Computed values

Compound; Symmetry; Case; Functional; Remark; Highest optical phonon frequency at Γ [cm⁻¹]
Ti3V2C2N3; R3m; -; PET-OMat-S (machine-learned potential); without LO-TO splitting; 673
MoSeTe; P-6m2; +1% biaxial strain in the (0001) plane; PBE+D3(BJ); without LO-TO splitting; 333
HfNb2CrC4; R3m; -; PET-OMat-S (machine-learned potential); without LO-TO splitting; 647
GaBP2; P3m1; (0001)-plane biaxial strain: -1%; SevenNet-0 (machine-learned potential); without LO-TO splitting; 604